Computed values

MnBeS2 in R3m, rhombohedral was studied in DFT-r2SCAN, where its ΔH_f equals -1.09 eV/atom.
Ta3ZrScC5 in I4mm, tetragonal was studied in DFT-r2SCAN, where its ΔH_f equals -0.78 eV/atom.
Within r2SCAN+rVV10, Pd2Au2MoTe5 in P-1 is found to have a ΔH_f of -0.23 eV/atom.
Within DFT-r2SCAN, CuPd3Ni2 in P4mm, tetragonal is found to have a ΔH_f of -0.03 eV/atom.